When V2CrRh5 (Amm2) is calculated with optB86b-vdW (remark: not the ground state; doubtful: it includes the strain energy of another functional's geometry), the energy of mixing ΔE_mix (reference states: Cr₃Rh₅ and V₃Rh₅, both in space group Amm2) is -40.03 meV atom⁻¹.